Na2BaS2 [#139] by HSE06 → density 3.332 g/cm³, mean distance to the nearest neighbour 2.880 Å, lattice constant a 4.169 Å, lattice constant c 14.19 Å, mean distance from the Na site to its 4 nearest neighbours 2.741 Å
ordered Cs0.5Li2.5Bi [#156] by PET-MAD-S 1.6 (machine-learned potential) → bulk modulus 16 GPa